Simulation summary

| formula | space group | system | method | remark | result |
|---|---|---|---|---|---|
| Pb5Sn3SSe7 | Pm | neutral Sn interstitial, 32-atom cell, from the pure elements | HSE06 hybrid DFT | doubtful: it includes the strain energy of another functional's geometry | E_f 2.5 eV |
| Na2LiTlCl6 | R3 | neutral Na-on-Tl antisite, 40-atom cell, from the pure elements | SCAN+rVV10 | doubtful: it includes the strain energy of another functional's geometry | E_f 1.1 eV |
| (110)-oriented YAg2In surface | Fm-3m, cubic | slab thickness = 7.3 Å | DFT-LDA | - | work function φ 4.1 eV |
| Ni5Zn4In | P4/mmm, tetragonal | neutral antisite In on the Ni sublattice (In_Ni) (site 3 of 3), 40-atom cell, chemical potentials of the pure elements | r2SCAN meta-GGA | - | E_f 1.5 eV |
| (11-20)-oriented Lu2Te3 surface | R-3, rhombohedral | slab thickness = 7.3 Å | DFT (PBEsol) | - | calculated band gap Eg 1.1 eV |
| Y2RhSi2 | C2/m, monoclinic | Ag atom occupying a Rh lattice site (Ag_Rh), 1 of 6 replaced | PET-OMAD-S (machine-learned potential) | - | substitution energy E_sub 1.7 eV |
| LaYOs4 | F-43m, cubic | neutral La vacancy (V_La), 48-atom cell, chemical potentials of the pure elements | r2SCAN meta-GGA | - | E_f 3.3 eV |
| TaWV2S8 | P-6m2, hexagonal | P atom occupying a S lattice site (P_S) (site 4 of 4), 1 of 24 replaced | r²SCAN+D3(BJ) | - | average DOS within approximately ±0.4 eV of the Fermi level 0.315 states/eV per atom; spin polarization ratio near the Fermi energy -14.67 %; total spin magnetic moment of the cell 8.038 μB; maximum site-projected spin moment 1.097 μB |
| (100)-oriented RuIr5 surface | Cmmm, orthorhombic | slab thickness = 5.7 Å | DFT (PBEsol) | - | average DOS within approximately ±0.2 eV of the Fermi level 1.163 states/eV per atom |
| MgAgZn2 | I-4m2, tetragonal | neutral antisite Ag on the Mg sublattice (Ag_Mg), 32-atom cell, chemical potentials of the pure elements | r²SCAN+SOC | doubtful: it includes the strain energy of another functional's geometry | E_f 0.2 eV |
| Cs2Pd2CoS4 | Fmmm, orthorhombic | - | r2SCAN meta-GGA | - | lattice constant a 6.329 Å; cell length b 10.23 Å; c-axis lattice parameter 14.66 Å |
| BaSrAl2 | Cmcm | (110) surface, 13.1 Å film | WC | doubtful: it includes the strain energy of another functional's geometry | surface energy σ 0.6 J m⁻² |
| sanmartinite (ZnWO4) | - | Bi atom occupying a W lattice site (Bi_W), 1 of 8 replaced | DFT (PBEsol) | doubtful: two programs disagree under PBEsol | substitution energy E_sub 7.6 eV |
| NaGaCl4 | P2_12_12_1, orthorhombic | Cd atom occupying a Na lattice site (Cd_Na), 1 of 4 replaced | DFT (PBEsol) | doubtful | total spin magnetic moment of the cell 0.500 μB; maximum site-projected spin moment 0.223 μB |
| Cu2MnSiS4 | I-42m | - | r2SCAN meta-GGA | - | K0 83 GPa |
| Sc3Pt2 | - | slab cut parallel to the (10-10) plane, thickness: approx. 12 Å | HSE12s | - | work function φ 3.8 eV |
| CdSiP2 chalcopyrite | - | Ti atom occupying a Cd lattice site (Ti_Cd), 1 of 10 replaced | DFT (PBEsol) | - | substitution energy E_sub 0.2 eV |
| Ni2Ge | P6_3/mmc, hexagonal | As atom occupying a Ge lattice site (As_Ge), 1 of 12 replaced | PET-OMat-S (machine-learned potential) | - | substitution energy E_sub 0.4 eV |
| (100)-oriented Hg2SnSiAs4 surface | I-4, tetragonal | slab thickness = 9.0 Å | DFT (PBEsol) | - | CBM depth below vacuum 4.4 eV |
| (010)-oriented LaCrOSe2 surface | C2/m, monoclinic | slab thickness = 7.7 Å | r2SCAN meta-GGA | - | valence band maximum below the vacuum level 3.6 eV |
| Ru4CoNi2 | Fmm2, orthorhombic | - | r2SCAN meta-GGA | - | average DOS within approximately ±0.4 eV of the Fermi level 1.230 states/eV per atom; spin polarization ratio near the Fermi energy -9.50 %; maximum site-projected spin moment 1.560 μB |
| (100)-oriented KNOF2 surface | Pnma, orthorhombic | slab thickness = 6.9 Å | HSE06 hybrid DFT | - | valence band maximum below the vacuum level 7.6 eV |
| Pd2Au2Ag3 | C2/m, monoclinic | - | MS-B86bl | - | average DOS within approximately ±0.2 eV of the Fermi level 0.314 states/eV per atom |
| SnSTe | I4_1md, tetragonal | I atom occupying a Te lattice site (I_Te), 1 of 8 replaced | PBEsol+D3(BJ) | - | average DOS within approximately ±0.4 eV of the Fermi level 0.329 states/eV per atom |